SevenNet-l3i5 (machine-learned potential) gives zinc metagermanate (ZnGeO3) (space group C2/c) a mean atomic volume of 13 Å³/atom. PBE+D3(BJ) predicts that ordered SnS0.6Se1.4 (space group Cm) has a mean atomic volume of 25 Å³/atom. DFT-PBEsol gives Ta3MoW2N6 (space group P3) a mean atomic volume of 11 Å³/atom. DFT (LDA) predicts that In3GaSe6 (space group R3) has a mean atomic volume of 24 Å³/atom.